Simulation summary

Q: What does DFT-r2SCAN give for rock salt RbF in Fm-3m, cubic?
A: The self-trapping energy of the hole polaron is 1.20 eV, the position of the hole polaron level relative to the valence band edge is 4.22 eV and the hole polaron hopping barrier is 0.16 eV.

Task: estimate the r2SCAN, with faces that a learned potential relaxed and DFT didn't result for BaHf6Ta2Sb4S24 in P-1, triclinic.
Answer: E_form of a 5 nm particle from MLFF-relaxed slabs not re-relaxed in DFT -1.198 eV/atom

Task: estimate the r2SCAN+rVV10 result for NaSc36As32Te8 in R-3m.
Answer: elongation ratio of the Wulff shape 1, particle flatness (Wulff model) 4.05, Wulff area fraction of the main facet family 63 %, area-weighted mean surface energy from the Wulff construction 0.44 J m-2, E_form (5 nm NP) -1.413 eV/atom and particle sphericity from the Wulff construction 0.63

Q: What does DFT (LDA) give for γ-MoC?
A: The net magnetic moment μ is 0.0 μB per atom.

Q: What does DFT-r2SCAN give for ordered Sn0.1Ge0.2Si0.7 in I-4m2, tetragonal?
A: The mean atomic volume is 22 Å3/atom.

Task: estimate the DFT-HSE06 result for Cd3Ga2Te2O12 in I4_1/acd, tetragonal.
Answer: theoretical band-gap energy 2.9 eV

Task: estimate the r2SCAN+rVV10 result for RaHfSe3 in Pnma, orthorhombic.
Answer: theoretical density 7.55 g/cm³, ΔE vs. competing phases -16 meV/atom and E_coh 5.18 eV/atom

Q: What does RPBE give for the ZrRhAs(210) surface in Pnma, orthorhombic?
A: The ΔE_N (RPBE) is 0.29 eV.